CeHf3O8 in #221 by DFT-PBE -> calculated density 9.653 g/cm3, average nearest-neighbor distance 2.225 angstrom, unit-cell parameter a 5.171 angstrom, mean separation ⟨d⟩ between cerium and its 8 closest neighbors 2.306 angstrom, mean separation ⟨d⟩ between hafnium and its 8 closest neighbors 2.217 angstrom
Be2Cd2Se3Te in Pmm2 by DFT-PBE (remark: doubtful) -> direction-averaged hole mass mh (harmonic mean) 0.519 m_e